When the recoil ejection of HfCl from the surface of chlorinated monoclinic HfO2(-111), with 2.3 terminal Cl and 6.9 bridging Cl per nm² (kick along the outward normal to the group HfCl as a whole with ligands that it shared with its neighbours, which has 6 Hf-O, 1 Hf-Cl and 1 Cl-Hf bonds to the surface and whose Hf lies 2.88 Å below the highest atom, 1.31 nm² cell at 0 K, one trajectory after a recoil of 15.58 eV, the departing fragment being the kicked atoms with any ligands that hung on them, less any that have broken away) is calculated with r2SCAN molecular dynamics (remark: may be off, as the trajectory didn't conserve energy well), the rise of the departing fragment at 137.69 fs is 3.55 angstrom, the rise of the departing fragment at 167.68 fs is 4.01 angstrom, the rise of the departing fragment at 203.68 fs is 4.54 angstrom, the rise of the departing fragment at 236.68 fs is 5.03 angstrom, the rise of the departing fragment at 272.68 fs is 5.54 angstrom and the rise of the departing fragment at 308.68 fs is 6.04 angstrom.